Computed values

[HSE06] θ-alumina, F_O–F_O, +1 charge state, spin-1/2, at O sites with 3 and 3 Al neighbors at average distances of 1.83 and 1.79 Å respectively, near-C1 symmetry (remark: this charge is never the stable one): total spin population on the Al atoms = 0.59 electrons, total spin population on the F atoms = 0.17 electrons, total spin population on the O atoms = 0.23 electrons